Computed values

* rock salt Al0.75Sc0.25N with As on 8.33% of the anion sites, stress-free, one quasi-random Al36Sc12N44As4 cell: HSE06 on r2SCAN+rVV10 geometries (remark: not checked against measurements) highest occupied level relative to that of the wurtzite phase, aligned at the anions 0.71 eV, conduction-band offset relative to the wurtzite phase, aligned at the anions 0.05 eV
* (Ga, Lu)-codoped AlN in the rocksalt structure (4.17% and 4.17% of cation sites, respectively), stress-free, one quasi-random Al44Ga2Lu2N48 cell: HSE06 on r2SCAN+rVV10 geometries (remark: not checked against measurements) highest occupied level relative to that of the wurtzite phase, aligned at the anions 0.91 eV, conduction-band offset relative to the wurtzite phase, aligned at the anions 0.83 eV
* (Mg, Ti) co-doped layered hexagonal Al0.67Sc0.33N with 4.17% Mg and 4.17% Ti on the cation sites, layers held flat, stress-free, one quasi-random Al28Sc16Ti2Mg2N48 cell: HSE06 on r2SCAN+rVV10 geometries (remark: not checked against measurements) highest occupied level relative to that of the wurtzite phase, aligned at the anions 1.16 eV, conduction-band offset relative to the wurtzite phase, aligned at the anions -0.40 eV
* cubic (zinc blende) AlN with 12.5 cation% substitutional Mg and compensating N vacancies (4.17% of N sites), stress-free, one quasi-random Al42Mg6N46 cell: HSE06 on r2SCAN+rVV10 geometries (remark: not checked against measurements) highest occupied level relative to that of the wurtzite phase, aligned at the anions 0.00 eV, conduction-band offset relative to the wurtzite phase, aligned at the anions 0.26 eV
* (Li, Ta) co-doped layered hexagonal AlN with 12.5% Li and 12.5% Ta on the cation sites, layers held flat, stress-free, one quasi-random Al36Li6Ta6N48 cell: HSE06 on r2SCAN+rVV10 geometries (remark: not checked against measurements) highest occupied level relative to that of the wurtzite phase, aligned at the anions 0.33 eV, conduction-band offset relative to the wurtzite phase, aligned at the anions 0.29 eV
* zinc blende AlN with Ca on 12.5% of the cation sites and Sn on 12.5% of the cation sites, stress-free, one quasi-random Al36Ca6Sn6N48 cell: HSE06 on r2SCAN+rVV10 geometries (remark: not checked against measurements) highest occupied level relative to that of the wurtzite phase, aligned at the anions -0.33 eV, conduction-band offset relative to the wurtzite phase, aligned at the anions 0.04 eV
* calcium-substituted bulk AlN in the graphite-like hexagonal phase (sheets held planar, 12.5% of cations substituted, compensated by removing 4.17% of the nitrogen), stress-free, one quasi-random Al42Ca6N46 cell: HSE06 on r2SCAN+rVV10 geometries (remark: not checked against measurements) highest occupied level relative to that of the wurtzite phase, aligned at the anions 0.66 eV, conduction-band offset relative to the wurtzite phase, aligned at the anions 0.26 eV
* layered hexagonal (held flat) ZnS with Cd on 33.3% of the cation sites, stress-free, one quasi-random Zn32Cd16S48 cell: HSE06 on r2SCAN+rVV10 geometries (remark: not checked against measurements) highest occupied level relative to that of the wurtzite phase, aligned at the anions -0.04 eV, conduction-band offset relative to the wurtzite phase, aligned at the anions -0.43 eV
* Sr/Ge co-doped zinc-blende GaN (4.17% Sr and 4.17% Ge, as fractions of cation sites), stress-free, one quasi-random Ga44Sr2Ge2N48 cell: HSE06 on r2SCAN+rVV10 geometries (remark: not checked against measurements) highest occupied level relative to that of the wurtzite phase, aligned at the anions 0.48 eV, conduction-band offset relative to the wurtzite phase, aligned at the anions -0.19 eV
* Li/V co-doped zinc-blende AlN (8.33% Li and 8.33% V, as fractions of cation sites), stress-free, one quasi-random Al40Li4V4N48 cell: HSE06 on r2SCAN+rVV10 geometries (remark: not checked against measurements; an electronic state is unsure) highest occupied level relative to that of the wurtzite phase, aligned at the anions 0.97 eV, conduction-band offset relative to the wurtzite phase, aligned at the anions 1.17 eV
* Be/Ti co-doped zinc-blende GaN (16.7% Be and 16.7% Ti, as fractions of cation sites), stress-free, one quasi-random Ga32Be8Ti8N48 cell: HSE06 on r2SCAN+rVV10 geometries (remark: not checked against measurements) highest occupied level relative to that of the wurtzite phase, aligned at the anions -0.35 eV, conduction-band offset relative to the wurtzite phase, aligned at the anions 0.09 eV
* layered hexagonal (held flat) ZnO with Na on 8.33% of the cation sites and Sc on 8.33% of the cation sites, stress-free, one quasi-random Zn40Na4Sc4O48 cell: HSE06 on r2SCAN+rVV10 geometries (remark: not checked against measurements) highest occupied level relative to that of the wurtzite phase, aligned at the anions -0.03 eV, conduction-band offset relative to the wurtzite phase, aligned at the anions 0.04 eV